DFT results

At the HSE06-D3(BJ)//r²SCAN+rVV10 level, the etch step (*N)3SiF + HF(g) → (*N)2SiF2 + *NH (HF breaking the Si-N back bond, with a neighbouring group of the surface as the proton's relay) on amorphous Si3N4 with 4.3 NH2 and 4.3 NH per nm² (at the Si that starts bonded to F at 1.60, N at 1.73, N at 1.76 and N at 1.78 Å, whose 1.78 Å bond breaks, 1.16 nm² cell) (remark: one patch of a glass that a learned potential made; one site of one small amorphous model; the surface is metastable, as it has a lower form) shows a calculated initial thin-slab band gap including surface states of 4.57 eV, a highest occupied level of the slab relative to the vacuum level before reaction of -5.57 eV and a lowest unoccupied orbital energy of the initial slab on the absolute vacuum scale of -1.00 eV.
According to HSE06-D3(BJ)//r²SCAN+rVV10, the etch step (*O)3SiF + CHF3(g) → (*O)2SiF2 + *OCHF2 (CHF3 breaking the Si-O back bond) on amorphous SiO2 with an areal fluorine density of 4.1 atoms/nm² (cleavage of the 1.64 Å bond of the Si initially coordinated by F at 1.56 Å and O at 1.61, 1.62 and 1.64 Å, cell area 1.45 nm²) (remark: one edge is a state of the slab's back; one patch of a glass that a learned potential made; one site of one small amorphous model; the surface is metastable, as it has a lower form) has a calculated initial thin-slab band gap including surface states of 7.63 eV, a highest occupied level of the slab relative to the vacuum level before reaction of -9.82 eV, a lowest unoccupied orbital energy of the initial slab on the absolute vacuum scale of -2.19 eV, a calculated HOMO–LUMO gap of the thin slab at the transition state, including surface states of 3.71 eV and a calculated band gap of the thin slab with adsorbed products, including surface states of 7.74 eV.